Computed values

Calculations on PbZrO3 in P21/m (at 8 GPa) with PBEsol yield a lowest optical phonon frequency at Γ (imaginary shown as negative) of 57.32 1/cm, an average ε_∞ of 6.687 and a n_avg (long-wavelength limit, mean over directions) of 2.586. Experiment gives PbZrO3 (Pbam) at ambient pressure an electronic permittivity of 4.8 and a refractive index of 2.16 (at 589 nm, least principal value).
Calculations on TaTi3Co2 in Fmm2 with PET-OMAD-S (machine-learned potential) yield an atomic volume of 14.4 Å3/atom.
Calculations on ordered Ba0.25Ca0.75S in Cmmm (shear strain of +1.5% between the [001] and [100] directions) with PBEsol yield a lowest optical phonon frequency at Γ (imaginary shown as negative) of 87.84 1/cm, an average ε_∞ of 5.225 and a n_avg (long-wavelength limit, mean over directions) of 2.286.
Calculations on Y2ZnTiO6 in R-3 with r2SCAN yield a computed minimum vertical band gap of 3.566 eV.
Calculations on Mg5HgO6 in C2/m with r2SCAN+D3(BJ)-ATM yield an E_form of -2.47 eV atom⁻¹.
Calculations on ordered K0.5Rb0.5CaAs0.5Sb0.5 in P4mm with PBEsol yield an atomic volume of 36.1 Å3/atom.
With HSE06, we obtain for CdIn4P4Se in R3m a computed minimum vertical band gap of 1.221 eV.
With rev-vdW-DF2, we obtain for BaCa3Ir2Ag2N2 in Fmmm a N(E) within ~0.4 eV of E_F of 0.385 states/eV per atom.